Hg2ZnSeTe2 in Cm, (010) surface, 4.4 Å film by MS1 => theoretical direct band gap 1.611 eV